DFT-PBEsol predicts that the (010) facet of orthorhombic CoNiSi2 (No. 26) (17.3 Å thin film) has a work function φ of 4.24 eV.

DFT-HSE06 gives the (100) facet of monoclinic La3IrPt2 (No. 12) (6.9 Å thin film) a work function φ of 3.25 eV.